Simulation summary

With HSE06 (partly with r²SCAN force constants) + T-matrix, we obtain for Niᵢ in zinc-blende GaAs (neutral) (remark: not checked against measurements) a resonant phonon-scattering frequency of 3.6 THz.
Calculations on gaseous RuMeF2 (name: difluoro(methyl)ruthenium) with ωB97M-V//ωB97X-D3(BJ) yield a Ru 4d share of the extra electron's orbital in the relaxed anion of 73 %, a Ru 5s share of the extra electron's orbital in the relaxed anion of 20 % and a root-mean-square radius of the extra electron's orbital in the relaxed anion of 1.4 Å.
With B3LYP-D4/C-PCM, we obtain for the first transition state in the aqueous cleavage of the Si-O bond of Si(OSi(OH)3)2F-OSi(OH)3 (a cluster model of SiO2) by acid hydrolysis with H3O⁺ (3 further explicit waters, etchant at 1 mol/L, associative path; at this point: Si-O forms) a Si-O distance (bond to the leaving group) of 1.668 Å, a magnitude of the imaginary frequency of 124 cm-1, a Si-O distance (forming bond) of 2.261 Å and an angle between the forming bond and the bond to the leaving group of 176 degrees.
With rev-vdW-DF2, we obtain for SiBrCl₃ adsorbate on the silicon-terminated (112) face of tetragonal-phase WSi₂ (remark: this method missed its lab check) an adsorption energy (negative if bound) of -0.45 eV and a formation energy (against HCl(g), SiH4(g), HBr(g) and H2(g)) of -3.56 eV.
Calculations on the reaction AlMe3 → AlMe2* + Me* (AlMe3 = trimethylaluminium) on pristine Co(0001) (0.84 nm² cell, gas at 10 Pa) with transition-state theory on r²SCAN+rVV10 (remark: this method missed its lab check on sticking probabilities; a lower, reacted state exists; no saddle was found; the adsorbed molecule has a nearly broken bond; the product can fall back, so it assumes a further step that takes 1 s) yield a log10 of the net rate per site in s⁻¹, ignoring competing reactions (150 °C) of 4.5, a log10 of the net rate per site in s⁻¹, ignoring competing reactions (250 °C) of 4.3, a log10 of the net rate per site in s⁻¹, ignoring competing reactions (350 °C) of 2.1 and a log10 of the net rate per site in s⁻¹, ignoring competing reactions (450 °C) of 0.0.
With BEEF-vdW on rescaled rev-vdW-DF2 geometries, we obtain for substitutional Cu on one Al site 5.8 Å below the Al-terminated RuAl(100) surface (remark: the same calculation in rev-vdW-DF2 missed its lab check on pure metals) a substitution energy (Cu taken from solid Cu, Al returned to solid Al) of 2.36 eV.
Calculations on an O atom (bonded to 2 In and 1 Ga; 3.03 Å from the defect) at an O vacancy holding one H (charge -1; as H on metal; the missing O was bonded to 3 In and 1 Zn; nearest metals In at 1.7 Å, In at 2.0 Å, In at 2.3 Å, In at 3.5 Å and In at 3.9 Å) in a-InGaZnO (In:Ga:Zn = 10:1:1) with r²SCAN (remark: such values missed their lab check; a learned potential made the glass; it may ionize in a larger cell; metals trap two of the electrons, and in HSE06 such forms are almost never as stable as charge +1) yield a quadrupole coupling C_Q of ¹⁷O of 4.32 MHz and a field-gradient asymmetry η of 0.43.
With rev-vdW-DF2, we obtain for the Ir(PF₃)₂* → Ir(PF₃)* + PF₃* step on the Si-terminated IrSi(011) surface, indexed with b < a < c (remark: this method missed its lab check) an activation barrier from the adsorbed reactant of 1.24 eV.
Calculations on loss of CO from gas-phase Pt(CO)₃(NH₃)⁺ to form Pt(CO)₂(NH₃)⁺ with ωB97M-V//ωB97X-D3(BJ) (remark: not checked against measurements; far from the other functionals) yield a dissociation energy at 0 K of 0.56 eV.
With r²SCAN-D4//ωB97X-D3(BJ), we obtain for gaseous HfCpF2⁻ (singlet, anion of: (cyclopentadienyl)difluorohafnium) an electronic energy of the triplet relative to the singlet of 0.37 eV.
Calculations on H₃O⁺-mediated Sc–O bond hydrolysis in Sc(OH)₂(H₂O)–OSc(OH)₂(H₂O) (Sc₂O₃ cluster model) in aqueous solution (3 further explicit waters, etchant at 1 mol/L, hydrolysis) with LC-ωPBE-D3(BJ)/SMD//B3LYP-D4 (remark: this method missed its lab check; the metal has fewer neighbors than in many solids, so may react far more easily than its film; the metal may hold too few waters; ωB97M-V's barriers on metals are below measured ones; forms with a further bridge, which can be much lower, were left out) yield a Gibbs energy barrier at 25 °C (largest rise from the reactants or any minimum reached first) of 60.7 kJ/mol and a log10 of the Eyring rate per bond in s⁻¹ (25 °C, 1 mol/L of etchant) of 2.2.
Calculations on wurtzite ZnO with Mg on 25% of the cation sites, with the dopants filling whole columns along c (stress-free, Zn36Mg12O48 cell, uniform polarization reversal through the layered hexagonal structure) with PBEsol (remark: not checked against measurements) yield a switching barrier of 77.7 meV per formula unit and an energy of the reversed state relative to the start, with the dopants left in place of 0.0 meV per formula unit.
With r²SCAN, we obtain for a free-standing [0001] nanowire (d = 1.24 nm) of Os in P6₃/mmc (37 atoms per repeat) (remark: magnetic here, unlike the bulk, perhaps spuriously; functionals differ widely on its moments) a largest atomic magnetic moment of 0.80 μB, a lowest atomic magnetic moment (negative if opposed to the largest) of -0.67 μB and a net sum of the atomic magnetic moments (per 37-atom cell) of 1.81 μB.
With r²SCAN+rVV10, we obtain for the etch step (*Si)2(*SiCl)Si• + CH3F(g) → (*Si)2(*SiCl)SiF + CH3(g) (the dangling bond taking F from CH3F) on Cl-terminated Si(100)-(2×1) (one Cl per dimer atom) (1.18 nm² cell) (remark: its k-points omit Γ, so the gap may be too wide) a lowest unoccupied level of the slab (after the step, with any gaseous product gone, relative to vacuum) of -4.77 eV.
With HSE06 on r²SCAN+rVV10 geometries, we obtain for a free-standing (011) film of 8 cation layers cut from monoclinic (P21/c) Hf0.5Zr0.5O2 (Hf and Zr in alternate planes, at +1.5% biaxial strain, bare) (remark: not checked against measurements; the k-mesh can miss a band edge) an ionisation energy (face with the higher vacuum level) of 6.93 eV, an ionisation energy (face with the lower vacuum level) of 6.90 eV, an electron affinity (face with the higher vacuum level) of 1.79 eV, an electron affinity (face with the lower vacuum level) of 1.77 eV and a calculated band gap (counting any surface states) of 5.13 eV.
Calculations on Sr-doped polar orthorhombic ZrO₂ (Pca2₁) with Sr on 3.12% of cation sites and charge-compensating vacancies on 1.56% of O sites (stress-free, one quasi-random Zr31SrO63 cell, single domain, axis 1 the long one and 3 along the polarization as counted from fluorite) with LDA (remark: not checked against measurements) yield an elastic constant C11 of 382 GPa, an elastic constant C22 of 369 GPa, an elastic constant C33 of 359 GPa, an elastic constant C23 of 125 GPa, an elastic constant C13 of 127 GPa and an elastic constant C12 of 158 GPa.
Calculations on Ru diffusing interstitially in Mo1 N1 in Pnma (axes b < c < a) with r²SCAN yield a Bader charge of Ru (at the transition state) of -0.01 e, a magnetic moment of Ru (at the transition state) of 0.0 μB, a relaxation volume (at the transition state) of 22.8 Å³, a shortest Ru-N distance (at the transition state) of 1.83 Å and a shortest Ru-Mo distance (at the transition state) of 2.21 Å.
With optB88-vdW//r²SCAN+rVV10, we obtain for H2 adsorbed on bare NiAl(110) surface (0.92 nm² cell) (remark: not checked against measurements) a molecular adsorption energy (negative if bound) of 0.17 eV.
With r²SCAN, we obtain for an O atom (bonded to 3 In and 1 Zn; 2.45 Å from the defect) at interstitial H (charge -1; as H on metal; nearest metals Zn at 1.6 Å, In at 2.3 Å, In at 2.5 Å, Zn at 2.8 Å and In at 3.1 Å) in a-In-Zn-O (cation ratio In:Zn = 1:2) (remark: such values missed their lab check; a learned potential made the glass; the structure isn't a minimum in HSE06; usually not the lowest form at this charge; includes a lasting rearrangement of the glass) a quadrupole coupling C_Q of ¹⁷O of 1.76 MHz and a field-gradient asymmetry η of 0.71.
With r²SCAN on HSE06 geometries, we obtain for P_Si in N2 O1 Si2 in Cmc2₁ (charge -2, spin 1/2, about C1 symmetry, nucleus: Si with 3 N at 1.63 to 1.78 Å and 1 O at 1.66 Å, 3.94 Å from the atom with the most spin) (remark: this charge is never the stable one; the isotropic part lacks core polarization) an isotropic ²⁹Si hyperfine coupling a of -6.50 MHz and an axial ²⁹Si hyperfine coupling b (A∥ = a + 2b) of -1.55 MHz.
With RPBE//rev-vdW-DF2, we obtain for CHC(ads) → CH(ads) + C(ads) on Si-terminated Mo₃Si(110) an activation barrier from the adsorbed reactant of 1.49 eV.
With r²SCAN+rVV10, we obtain for the reaction Si-F + HCl → Si-Cl + HF of one molecule with one Si-F bond in amorphous silicon oxyfluoride (SiOF) whose F atomic fraction is 7% (represented by Si₃₆F₈O₆₈) (at one 1.58 Å bond picked for a low transition state, with the attacked Si bonded to F at 1.58, O at 1.60, O at 1.61 and O at 1.61 Å, and the leaving F to 1 Si) (remark: this method missed its lab check on reaction energies; the glass is a bond-switching model) a free energy of reaction (each gas at 1 bar, with the by-product removed to the gas, 25 °C) of 0.59 eV, a free energy of reaction (each gas at 1 bar, with the by-product removed to the gas, 400 °C) of 0.60 eV and a free energy of reaction (each gas at 1 bar, with the by-product removed to the gas, 900 °C) of 0.61 eV.
With HSE06 + Boltzmann transport with a constant relaxation time, we obtain for TiBe12 in I4/mmm (r2SCAN structure) (remark: the same calculation in r2SCAN missed its lab check on Hall coefficients for a constant mean free path; so anisotropic that a polycrystal's value can lie far from the mean) an ordinary weak-field Hall coefficient at 295 K (negative if electron-like) (field along a) of 1.96 ×10⁻¹⁰ m³/C, an ordinary weak-field Hall coefficient at 295 K (negative if electron-like) (field along c) of 6.12 ×10⁻¹⁰ m³/C and an ordinary weak-field Hall coefficient at 295 K (negative if electron-like) (averaged over directions) of 3.35 ×10⁻¹⁰ m³/C.
With rev-vdW-DF2//r²SCAN+rVV10, we obtain for the etch step *HfF5 + *O + HF(g) + HF(g) → *HfF5-F + *O-H + HF(g) (HF splitting its H-F bond over HfF5 and O, with a second HF as the proton's relay) on surface-fluorinated monoclinic HfO₂(1̄11) (F coverage: 18.3 atoms/nm²) (1.31 nm² cell) (remark: not checked against measurements; other bonds change too; the product isn't quite the equation's; the surface is metastable, as it has a lower form) a reaction energy (from the separated reactants to the separated products) of 0.30 eV, a reaction energy (from the separated reactants to the adsorbed products, before desorption) of -0.13 eV and a desorption energy of the gaseous product of 0.43 eV.